## reaction NiCp(NO)(g) + 4 Al(CH3)3(g) → NiAl3(s) + AlCp(g) + HCN(g) + CO(g) + 5/2 H2(g) + 10 CH3(g)
ωB97M(2) with measured sublimation enthalpies and rev-vdW-DF2's formation energy of the solid results
remark: the same calculation in ωB97M-V missed its lab check
reaction enthalpy at 298 K: 17.61 eV

## amorphous mixed oxide of indium, gallium and zinc in the atomic proportions 4:2:3, O atom (bonded to 3 In; 2.66 Å from the defect) at interstitial H (charge +1; as a hydroxyl; nearest metals Zn at 2.4 Å, In at 2.5 Å, Zn at 2.5 Å, In at 2.6 Å and In at 2.6 Å)
r2SCAN meta-GGA results
remark: not checked against measurements; a learned potential made the glass; without the cell's charged background, about 0.2 eV higher per unit of positive charge; with the core hole its sign may differ
O 1s BE shift (initial state only) vs. mean O BE of the defect-free film: -0.17 eV
initial-state O 1s core-level shift (CLS) from the same atom's binding energy in the pristine structure: 0.20 eV

## Cu2O(100) slab with 5.6 bridge-bonded OH per nm² (native Cu oxide model), reaction O-H* + Ru(acac)2(CO)2 → O-Ru(acac)(CO)2* + Hacac (Ru(acac)2(CO)2 = bis(acetylacetonato)dicarbonylruthenium), 1.43 nm² cell, gas at 10 Pa
transition-state theory on rev-vdW-DF2//r²SCAN+rVV10 results
remark: this method missed its lab check on sticking probabilities; a higher saddle may lie on the way; an unconfirmed saddle; from a constrained structure, not a true saddle
activation energy for reaction out of the adsorbed state from the Arrhenius equation at 250 °C: 1.21 eV
decadic logarithm of the rate coefficient in s⁻¹ for reaction out of the adsorbed state at 250 °C: -0.1
log10(k_rev/s⁻¹) at 250 °C: 4.0
log10 of the fraction of impinging molecules that react at 250 °C: -12.1

## antipolar orthorhombic (Pbca) Hf0.5Zr0.5O2 with Ti on 6.25% of the cation sites, clamped to the polar phase's (111) plane at +3% biaxial strain, in its own lowest orientation, one quasi-random Hf15Zr15Ti2O64 cell
r²SCAN+rVV10 results
remark: not checked against measurements
ΔE vs. polar Pca21 film: 19.6 meV per formula unit

## trimethyl(pyrrolidino)silane adsorbed on amorphous Si2N2O with 1.7 NH2, 3.4 OH and 3.4 NH per nm², coverage 0.85 per nm², intact
HSE06-D3//r²SCAN+rVV10 results
remark: not checked against measurements; one small patch, and a learned potential made the glass; the surface is metastable, as it has a lower form
binding energy to the surface (negative if bound): -1.00 eV

## the gas-phase dissociative ionization e⁻ + Nb(O)H → NbH⁺ + O + 2 e⁻
CCSD(T)//ωB97X-D3(BJ) results
remark: not checked against measurements; a large triples correction
thermodynamic threshold energy at 0 K: 14.81 eV

## amorphous WO3 surface bearing 4.1 OH groups per square nanometer, a model of the native oxide on W metal, MoO2Cl2 adsorbed on a full inhibitor layer of butanethiol (bound by BuSH + OH* → C4H9S* + H2O; 4.1 per nm²), 1.46 nm² cell
rev-vdW-DF2//r²SCAN+rVV10 results
remark: not checked against measurements; one patch of a glass that a learned potential made
energy of molecular adsorption, with negative values meaning bound: -0.59 eV

## interstitial H in amorphous In-Ga-Zn oxide (In:Ga:Zn = 5:1:6)
DD-PBE0 results
remark: a learned potential made the glass; not checked against measurements
RMS deviation of the transition level E(+1/-1) from its site average (only the hydride considered at q = -1): 0.16 eV